Computed values

IrAgZn4Si2 (No. 187) (on the lattice of IrRhZn4Si2) was studied in r2SCAN, where its density of states within about 0.2 eV of the Fermi level equals 0.222 states/eV per atom.